Computed values

- platinum dialuminide (No. 225), diffusion of interstitial F, p(HF) = p(H2) = 1 bar, assuming a dilute solution and no compound formation: RPBE + harmonic transition-state theory on rescaled r²SCAN geometries and vibrations (remark: not checked against measurements; a lower, broken-up form of the interstitial isn't counted; one hop wasn't confirmed by a DFT saddle, so a barrier may be higher; in at least one functional the barrier is too small to resolve) log10 permeability in atoms/(m·s) at 100 °C -1.6, log10 permeability in atoms/(m·s) at 400 °C 7.1, log10 permeability in atoms/(m·s) at 800 °C 11.2
- ruthenium aluminide (No. 221), diffusion of interstitial O, p(H2O) = p(H2) = 1 bar, assuming a dilute solution and no compound formation: PBEsol + harmonic transition-state theory on rescaled r²SCAN geometries and vibrations (remark: not checked against measurements) log10 permeability in atoms/(m·s) at 100 °C -22.3, log10 permeability in atoms/(m·s) at 400 °C -3.1, log10 permeability in atoms/(m·s) at 800 °C 5.9
- scandium trialuminide (No. 221), diffusion of interstitial S, p(H2S) = p(H2) = 1 bar, assuming a dilute solution and no compound formation: RPBE + harmonic transition-state theory on rescaled r²SCAN geometries and vibrations (remark: not checked against measurements) log10 permeability in atoms/(m·s) at 100 °C -21.7, log10 permeability in atoms/(m·s) at 400 °C -3.2, log10 permeability in atoms/(m·s) at 800 °C 5.6
- trinickel aluminide (No. 221), diffusion of interstitial C, p(CH4) = p(H2) = 1 bar, assuming a dilute solution and no compound formation: PBEsol + harmonic transition-state theory on rescaled r²SCAN geometries and vibrations (remark: not checked against measurements; run without spin, though r2SCAN would give the crystal moments; beyond the dilute limit, so only a formal value) log10 permeability in atoms/(m·s) at 100 °C -16.7, log10 permeability in atoms/(m·s) at 400 °C 3.3, log10 permeability in atoms/(m·s) at 800 °C 12.8
- Rh (Fm-3m), N migration by the interstitial mechanism, under 1 bar each of NH3 and H2, as if the solution stayed dilute and no compound formed: PBEsol + harmonic transition-state theory on rescaled r²SCAN geometries and vibrations (remark: the same calculation in r2SCAN missed its lab check on diffusivities) log10 permeability in atoms/(m·s) at 100 °C -28.4, log10 permeability in atoms/(m·s) at 400 °C -5.1, log10 permeability in atoms/(m·s) at 800 °C 5.9
- tantalum nitride (No. 189), diffusion of interstitial O, O kicks out N and occupies its site en route, parallel to [001], the direction of fastest transport, in 1 bar H2O + 1 bar H2, dilute-solution approximation, ignoring compound precipitation: r²SCAN + harmonic transition-state theory (remark: not checked against measurements; a lower path may have been missed) log10 permeability in atoms/(m·s) at 100 °C -45.9, log10 permeability in atoms/(m·s) at 400 °C -16.1, log10 permeability in atoms/(m·s) at 800 °C -2.2
- trinickel silicide (No. 221), diffusion of interstitial F, p(HF) = p(H2) = 1 bar, assuming a dilute solution and no compound formation: r²SCAN+rVV10 + harmonic transition-state theory on rescaled r²SCAN geometries and vibrations (remark: not checked against measurements) log10 permeability in atoms/(m·s) at 100 °C -56.6, log10 permeability in atoms/(m·s) at 400 °C -23.2, log10 permeability in atoms/(m·s) at 800 °C -7.6
- Ni2Al3 (P-3m1), O migration by the interstitial mechanism, in the fastest direction, within the (001) plane, under 1 bar of O2, as if the solution stayed dilute and no compound formed: r²SCAN + harmonic transition-state theory (remark: not checked against measurements; a lower path may have been missed; reaching this path from the most stable site may cost more; beyond the dilute limit, so only a formal value) log10 permeability in atoms/(m·s) at 100 °C 40.0, log10 permeability in atoms/(m·s) at 400 °C 29.9, log10 permeability in atoms/(m·s) at 800 °C 25.2
- aluminum (No. 225), diffusion of interstitial B, p(B2H6) = p(H2) = 1 bar, assuming a dilute solution and no compound formation: r²SCAN+rVV10 + harmonic transition-state theory on rescaled r²SCAN geometries and vibrations (remark: the same calculation in r2SCAN missed its lab check on diffusivities; beyond the dilute limit, so only a formal value) log10 permeability in atoms/(m·s) at 800 °C 17.1
- NiAl (Pm-3m), O migration by the interstitial mechanism, under 1 bar of O2, as if the solution stayed dilute and no compound formed: r²SCAN + harmonic transition-state theory (remark: not checked against measurements; rough, as the barrier is comparable to kT; beyond the dilute limit, so only a formal value) log10 permeability in atoms/(m·s) at 100 °C 24.1, log10 permeability in atoms/(m·s) at 400 °C 21.2, log10 permeability in atoms/(m·s) at 800 °C 19.9
- dititanium nitride (No. 136), diffusion of interstitial C, parallel to [001], the direction of highest diffusivity, in 1 bar CH4 + 1 bar H2, treated as a dilute solid solution with no compound phases, at equilibrium C replaces one N and pushes it off its site: PBEsol + harmonic transition-state theory on rescaled r²SCAN geometries and vibrations (remark: not checked against measurements; the lowest interstitial has a host atom off its site, which may take a high barrier to reach; in the undisturbed crystal it would dissolve less, bind to vacancies much more strongly and perhaps move faster; reaching this path from the most stable site may cost more; beyond the dilute limit, so only a formal value) log10 permeability in atoms/(m·s) at 100 °C 9.4, log10 permeability in atoms/(m·s) at 400 °C 17.4, log10 permeability in atoms/(m·s) at 800 °C 21.4
- ScAl (No. 221), diffusion of interstitial Cl, p(HCl) = p(H2) = 1 bar, assuming a dilute solution and no compound formation: r²SCAN + harmonic transition-state theory (remark: not checked against measurements) log10 permeability in atoms/(m·s) at 100 °C -26.5, log10 permeability in atoms/(m·s) at 400 °C -6.9, log10 permeability in atoms/(m·s) at 800 °C 2.3
- copper (No. 225), diffusion of interstitial P, exposed to P2 at 1 bar, extrapolated from infinite dilution, ignoring compound formation: r²SCAN + harmonic transition-state theory (remark: not checked against measurements) log10 permeability in atoms/(m·s) at 100 °C -10.0, log10 permeability in atoms/(m·s) at 400 °C 2.6, log10 permeability in atoms/(m·s) at 800 °C 8.4
- platinum (No. 225), diffusion of interstitial O, exposed to O2 at 1 bar, extrapolated from infinite dilution, ignoring compound formation: RPBE + harmonic transition-state theory on rescaled r²SCAN geometries and vibrations (remark: the same calculation in r2SCAN missed its lab check on diffusivities; run without spin, though r2SCAN would give the crystal moments) log10 permeability in atoms/(m·s) at 100 °C -25.7, log10 permeability in atoms/(m·s) at 400 °C -6.1, log10 permeability in atoms/(m·s) at 800 °C 3.1
- tungsten (No. 223), diffusion of interstitial O, exposed to O2 at 1 bar, extrapolated from infinite dilution, ignoring compound formation: r²SCAN + harmonic transition-state theory (remark: this method missed its lab check on diffusivities; beyond the dilute limit, so only a formal value) log10 permeability in atoms/(m·s) at 100 °C 5.7
- nickel monosilicide (No. 62), diffusion of interstitial P, P on the Ni site with that atom kicked out in the ground state, along the fastest diffusion direction, [010], at 1 bar P2, assuming a dilute solution and no compound formation: r²SCAN + harmonic transition-state theory (remark: not checked against measurements; one saddle of the network is mostly a move of host atoms, with an assumed prefactor; reaching this path from the most stable site may cost more) log10 permeability in atoms/(m·s) at 100 °C -29.7, log10 permeability in atoms/(m·s) at 400 °C -8.9, log10 permeability in atoms/(m·s) at 800 °C 0.9